Calculated properties

formula; symmetry; theory; isochoric specific heat at 298 K [J/(g K)]
GaZn2AgSe4; #121; r2SCAN; 0.304
LaKSiSe4; #4; r²SCAN+rVV10; 0.312
VMgF4; #65; r²SCAN+U; 0.812
Sc2SrF8; #12; r2SCAN; 0.699
YAsS3; #40; r²SCAN+rVV10; 0.437
Cu2MgSiS4; Pmn21; r2SCAN; 0.564
cubic Ca2Si; -; r2SCAN; 0.648
MgF2; #205; r2SCAN; 0.973
PtBa4O6; #167; r2SCAN; 0.283
TaBO4; I41/amd; r2SCAN; 0.346
Cr3TlS5; #12; r2SCAN; 0.385
huntite-type LaFe3B4O12; -; r²SCAN+U; 0.588